{"compound": "HNO + H channel of gas-phase H₂NO dissociation", "method": "CCSD(T)//ωB97X-D3(BJ)", "remark": "not checked against measurements", "bond dissociation energy at 0 K [eV]": 2.61}
{"compound": "NMe3 adsorbed on Si(100)-(2×1), with one OH and one H on each dimer, and every OH on the same side of the row", "system": "coverage 0.85 per nm², intact", "method": "r2SCAN+rVV10", "deformation energy of the surface [eV]": 0.26, "deformation energy of the adsorbate [eV]": 0.01, "interaction energy of the deformed adsorbate and surface [eV]": -1.02, "nonlocal dispersion term of the adsorption energy [eV]": -0.23}
{"compound": "gas-phase dissociative electron attachment e⁻ + InMe2(SiMe3) → InMe2 + SiMe3⁻", "method": "PBE0-D3(BJ)//ωB97X-D3(BJ)", "remark": "not checked against measurements", "thermochemical threshold energy at 0 K [eV]": 1.83}
{"compound": "a-InGaZnO₄ at a low density of 5.53 g/cm³", "system": "O atom (neighbours Ga at 1.81 Å (which has 5 O), Zn at 1.92 Å (4 O), Zn at 1.93 Å (4 O); 3.36 Å from the defect) at an O vacancy (charge 0; the missing O was bonded to 2 In and 1 Ga; nearest metals Ga at 1.2 Å, In at 1.8 Å, In at 2.6 Å, Ga at 3.3 Å and Zn at 3.6 Å)", "method": "r2SCAN", "remark": "not checked against measurements; a learned potential made the glass; with the core hole its sign may differ", "initial-state O 1s binding-energy shift (relative to its element's mean in the defect-free film) [eV]": -1.11, "initial-state O 1s binding-energy shift (relative to the same atom without the defect) [eV]": -0.46}
{"compound": "gas-phase electron-impact dissociative ionization e + NiClBr → NiBr⁺ + Cl + 2e", "method": "CCSD(T)//ωB97X-D3(BJ)", "remark": "not checked against measurements; a ground state's spin is unsure", "thermochemical threshold energy at 0 K [eV]": 12.83}
{"compound": "Si₀.₅Ge₀.₅(100) (2×1) reconstruction with one F on each atom of the dimers", "system": "etch step (*Si)2(*SiF)GeF → the surface without it + GeF2(g) (GeF2 leaving, with its neighbour's F), site with one Ge atom initially bonded to one F (1.74 Å) and three Si (2.40, 2.41, 2.46 Å), 1.22 nm² surface cell", "method": "rev-vdW-DF2//r2SCAN+rVV10", "remark": "r2SCAN+rVV10 missed its lab check on barriers; for the first to leave a perfect terrace; one random arrangement of the alloy; the products lie above the transition state; the saddle covers only part of the step", "activation barrier [eV]": 1.61}
{"compound": "gaseous ZrO", "system": "name: zirconium monoxide", "method": "PBE0-D3(BJ)//ωB97X-D3(BJ)", "remark": "a ground state's spin is unsure", "electronic energy of the triplet relative to the singlet [eV]": -0.06}
{"compound": "perovskite SrTiO₃ with 1 Sr replaced by Ba in a supercell of 4 formula units", "system": "(111) film clamped to the lattice of SrRuO3, space group Pm, pseudocubic axes a ≤ b ≤ c", "method": "PBEsol on r2SCAN+rVV10 geometries", "remark": "not checked against measurements; for one orientation of the dopants", "mean Born effective charge of Ti along a [e]": 7.06, "mean Born effective charge of Ti along b [e]": 6.96, "mean Born effective charge of Ti along c [e]": 6.96, "mean Born effective charge of O along a [e]": -3.23, "mean Born effective charge of O along b [e]": -3.19, "mean Born effective charge of O along c [e]": -3.19}
{"compound": "an adlayer of SiH on Ir(211)", "system": "1.09 nm² cell", "method": "optB88-vdW//rev-vdW-DF2", "remark": "at best metastable in rev-vdW-DF2; a forced packing, past saturation", "mean formation energy per adsorbate (16.4 per nm², against SiH4(g) and H2(g)) [eV]": -0.90}
{"compound": "a-Ga-Zn-O (cation ratio Ga:Zn = 1:5)", "system": "Zn atom (bonded to 4 O; 3.16 Å from the defect) at interstitial H (charge -1; as H on metal; nearest metals Zn at 1.6 Å, Zn at 2.7 Å, Zn at 2.8 Å, Zn at 3.0 Å and Zn at 3.2 Å)", "method": "r2SCAN", "remark": "not checked against measurements; a learned potential made the glass; usually not the lowest form at this charge; includes a lasting rearrangement of the glass; without the cell's charged background, about 0.2 eV higher per unit of positive charge; with the core hole its sign may differ", "initial-state Zn 1s binding-energy shift (relative to its element's mean in the defect-free film) [eV]": 0.04, "initial-state Zn 1s binding-energy shift (relative to the same atom without the defect) [eV]": -0.10}
{"compound": "adsorbed CH₃C(C)CHC(C)CH₃ on Ru(0001)", "method": "rev-vdW-DF2", "remark": "this method missed its lab check", "formation energy (against CH4(g) and H2(g)) [eV]": 4.64}
{"compound": "the reaction MoOI3* → MoOI2* + I* on Mo(321)", "method": "harmonic transition-state theory on r2SCAN+rVV10//rev-vdW-DF2", "remark": "the same calculation in rev-vdW-DF2 missed its lab check on barriers; a bond is so stretched that an adsorbate may be little more than its pieces; the barrier may be too low, as DFT didn't follow the whole path", "log10 of the backward rate constant in s⁻¹ (300 °C, per site at unit coverages)": 2.8}
{"compound": "unsupported (010) thin film of β-phase (C2/m) Ga₂O₃ with a thickness of 10 cation layers", "system": "Miller indices referred to a 12.2 × 3.0 × 5.8 Å cell, clean surface", "method": "r2SCAN+rVV10", "remark": "not checked against measurements", "effective coordination number in cation layer 1 (counted from the surface, mean of both faces)": 4.3, "effective coordination number in cation layer 2 (counted from the surface, mean of both faces)": 4.5, "effective coordination number in cation layer 3 (counted from the surface, mean of both faces)": 4.8, "effective coordination number in cation layer 4 (counted from the surface, mean of both faces)": 4.9, "effective coordination number in cation layer 5 (counted from the surface, mean of both faces)": 4.9}
{"compound": "additional copper atom in the amorphous Hf₂Si₂O₅N₂ matrix", "system": "charge state q = +1, electron chemical potential at midgap, average over the cells' most stable sites", "method": "HSE06 on r2SCAN geometries", "remark": "not checked against measurements; a learned potential made the glass", "solution energy (against a free Cu atom) [eV]": -2.25}
{"compound": "encounter complex in the gas-phase silyl-transfer reaction between RhCl₃ and Si₂H₆ yielding Rh(SiH₃)Cl₂ and SiH₃Cl", "system": "multiplicity = 1", "method": "PW6B95-D3(BJ)//ωB97X-D3(BJ)", "remark": "not checked against measurements; a ground state's spin is unsure", "enthalpy at 298 K relative to the separated reactants [kJ/mol]": -108.5}
{"compound": "gas-phase formation of SiH₃Cl and H₂ from SiH₄ and HCl by protonolysis", "method": "ωB97X-D3(BJ)", "reaction entropy at 298 K and 1 bar [J/(mol K)]": -10.1, "zero-point contribution to the reaction enthalpy [kJ/mol]": -4.5}
{"compound": "wurtzite GaN", "space_group": "P63mc", "system": "F on N's site, charge +2, no free-carrier scattering, 1e20 defects/cm³, averaged over directions", "method": "HSE06 (partly with r2SCAN force constants) + T-matrix and Boltzmann transport", "remark": "the same calculation in r2SCAN missed its lab check on dopants that give free carriers; the defect's scattering is probably a little low", "lattice thermal conductivity at 200 K [W/(m K)]": 182, "lattice thermal conductivity at 400 K [W/(m K)]": 90.0, "lattice thermal conductivity at 600 K [W/(m K)]": 63.0}
{"compound": "gas-phase ion-pair formation e⁻ + Ir(iPr-amd)(CO) → Ir(CO)⁻ + iPr-amd⁺ (rearranged) + e⁻", "system": "iPr-amd: N,N'-diisopropylacetamidinato", "method": "B2GP-PLYP-D3(BJ)//ωB97X-D3(BJ)", "remark": "not checked against measurements", "thermochemical threshold energy at 0 K [eV]": 7.86}
{"compound": "threefold-coordinated Ge atom with one dangling bond and three Ge neighbours, near the interface between Al₂O₃ and Ge(001)", "system": "0.6 Å into the Ge from interface 2, the lower (001) face of Ge against Al2O3, total charge 0, reaction: Ge• + H2 → Ge-H + H", "method": "r2SCAN", "remark": "one path at one site in one model; the released atom ends up bonded, not free; an end point may not be fully relaxed; only H's modes are counted; not checked against measurements", "zero-point correction to the forward barrier (with hydrogen) [eV]": -0.168, "zero-point correction to the forward barrier (with deuterium) [eV]": -0.119, "zero-point correction to the reverse barrier (with hydrogen) [eV]": -0.184, "zero-point correction to the reverse barrier (with deuterium) [eV]": -0.130, "zero-point correction to the reaction energy (with hydrogen) [eV]": 0.016, "zero-point correction to the reaction energy (with deuterium) [eV]": 0.011}
{"compound": "amorphous phase of In-Ga-Zn-O with 1:1:2 cation stoichiometry", "system": "O atom (bonded to 2 In, 1 Ga and 1 Zn; 3.94 Å from the defect) at an O vacancy holding one H (charge +1; as H on metal; the missing O was bonded to 1 In, 1 Ga and 2 Zn; nearest metals Zn at 1.9 Å, Zn at 1.9 Å, In at 2.3 Å, Ga at 2.9 Å and Ga at 3.6 Å)", "method": "LAK on r2SCAN geometries", "remark": "such values missed their lab check; a learned potential made the glass", "quadrupole coupling C_Q of ¹⁷O [MHz]": -2.37}
{"compound": "adsorbed BHCl on Rh(211)", "method": "r2SCAN+rVV10//rev-vdW-DF2", "remark": "the same calculation in rev-vdW-DF2 missed its lab check; some starts fell apart, so it may be short-lived; the slab's lower magnetic state isn't used", "formation energy (against BH3(g), HCl(g) and H2(g)) [eV]": -3.62}
{"compound": "polar orthorhombic (Pca21) HfO2 with Sr on 3.12% of the cation sites and compensating vacancies on 1.56% of the O sites", "system": "(001) film at -3% biaxial strain, one quasi-random Hf31SrO63 cell, uniform polarization reversal through the tetragonal structure", "method": "LDA", "remark": "not checked against measurements", "switching barrier [meV per formula unit]": 64.0, "energy of the reversed state relative to the start, with the dopants left in place [meV per formula unit]": 38.1, "spontaneous polarization (half the charge switched along c) [μC/cm²]": 58.2}
{"compound": "bixbyite In2O3", "space_group": "Ia-3", "system": "Cr on In's site, on the In site with 6 O neighbours at a mean 2.19 Å, net spin 1 μB at charge +2 and 2 μB at charge +1", "method": "r2SCAN", "remark": "the host also self-traps holes; such barriers missed their lab check, and real ones can be far lower", "classical capture barrier from the configuration-coordinate curves (hole capture at charge +1) [eV]": 0.08}
{"compound": "a-HfO₂ with a surface OH coverage of 6.7 per nm²", "system": "reaction O-H* + MoCl5 → O-MoCl4* + HCl at a full inhibitor layer of butylphosphonic acid (bound by BuPO3H2 + OH* → PC4H10O3* + H2O; 3.3 per nm²), less one molecule per cell,, simulation cell cross-section 1.19 nm²", "method": "HSE06-D3(BJ)//r2SCAN+rVV10", "remark": "not checked against measurements; a product has no bond to the surface, and might desorb; one patch of a glass that a learned potential made; the separated products may be too high", "reaction energy (from the separated reactants to the separated products) [eV]": -1.32}
{"compound": "alpha-Al2O3", "space_group": "R-3c", "system": "Sb on Al's site, in its lowest form at each charge", "method": "HSE06", "remark": "not checked against measurements", "lowest principal value of the elastic dipole (positive if it expands the crystal) (charge 0) [eV]": 14.2, "middle principal value of the elastic dipole (positive if it expands the crystal) (charge 0) [eV]": 27.6, "highest principal value of the elastic dipole (positive if it expands the crystal) (charge 0) [eV]": 27.6}
{"compound": "beta-Si₃N₄", "system": "P–vacancy complex (PSi–VN), charge -3, spin 1/2, on the N site with 3 Si at a mean 1.74 Å, about Cs symmetry, nucleus: Si with 4 N at 1.72 to 1.74 Å, 4.52 Å from the atom with the most spin, mean of 2 alike", "method": "HSE06", "remark": "its atoms moved far from the named sites; the isotropic part lacks core polarization", "principal ²⁹Si hyperfine value (smallest in size) [MHz]": -14.3, "principal ²⁹Si hyperfine value (middle in size) [MHz]": -14.3, "principal ²⁹Si hyperfine value (largest in size) [MHz]": -17.6}
{"compound": "gas-phase ion-pair formation e⁻ + Cu(allyl) → Cu⁻ + allyl⁺ + e⁻", "method": "B2GP-PLYP-D3(BJ)//ωB97X-D3(BJ)", "remark": "not checked against measurements", "thermochemical threshold energy at 0 K [eV]": 8.75}
{"compound": "amorphous phase of In-Ga-Zn-O with 1:1:4 cation stoichiometry", "system": "Zn atom (neighbours O at 1.91, 2.05, 2.05 and 2.07 Å; nearest metal Ga at 2.68 Å; 2.16 Å from the defect) at an O vacancy (charge +2; the missing O was bonded to 4 Zn; nearest metals Zn at 2.0 Å, Zn at 2.1 Å, Zn at 2.2 Å, Zn at 2.8 Å and Zn at 3.3 Å)", "method": "r2SCAN ΔSCF", "remark": "not checked against measurements; a learned potential made the glass; without the cell's charged background, about 0.2 eV higher per unit of positive charge", "core-level Zn 2p binding-energy shift (relative to its element's mean in the defect-free film) [eV]": 0.44}
{"compound": "gas-phase dissociative ionization e⁻ + Zr(NH2)(NMe2) → Zr(NMe2) + NH2⁺ + 2 e⁻", "method": "CCSD(T)//ωB97X-D3(BJ)", "remark": "not checked against measurements; a ground state's spin is unsure", "thermochemical threshold energy at 0 K [eV]": 15.33}
{"compound": "a bilayer of α-In2Se3-type Ga2Se3 (fourfold side down) on α-In2Se3-type Ga2Se3 (fourfold side up) sliding from AcBbA BcCaB to AcBbA CaAbC stacking", "system": "sites lettered from the bottom, anions in capitals", "method": "optB86b-vdW", "remark": "not checked against measurements; sensitive to the choice of valence shells; a change to the β form may be easier than sliding", "sliding barrier [meV per unit cell]": 15.90, "sliding barrier per area [meV/Å²]": 1.272}
{"compound": "free-standing (110) film of 8 cation layers cut from zinc blende (F-43m) ZnO", "system": "Miller indices referred to a 4.5 × 4.5 × 4.5 Å cell, clean surface", "method": "r2SCAN+rVV10", "remark": "not checked against measurements", "polar displacement of the cations relative to the anions in the film's middle (in-plane magnitude) [Å]": 0.022, "polar displacement of the cations relative to the anions in the film's middle (out-of-plane magnitude) [Å]": 0.000}
{"compound": "TiO₂:Ge (rutile, 1 Ge_Ti in 8 f.u.)", "system": "stress-free, space group C2/m, the ideal rutile cell's axes a ≤ b, single domain at 0 K and fixed strain", "method": "r2SCAN+rVV10 with PBEsol's Born charges and ε∞", "remark": "this method missed its lab check; undoped rutile TiO2 comes out much too soft", "lowest principal static permittivity": 117, "middle principal static permittivity": 138, "highest principal static permittivity": 154}